At the HSE06 on r²SCAN geometries level, an O atom (bonded to 1 In and 2 Ga; 2.71 Å from the defect) at interstitial H (charge -1; as a hydroxyl; nearest metals Zn at 2.3 Å, Ga at 2.3 Å, In at 2.5 Å, Ga at 2.8 Å and In at 2.8 Å) in amorphous InGaZnO4 (cooled at 3 K/ps) (remark: such values missed their lab check; a learned potential made the glass; it may ionize in a larger cell; metals trap two of the electrons, and in HSE06 such forms are almost never as stable as charge +1) shows a quadrupole coupling C_Q of ¹⁷O of 5.82 MHz.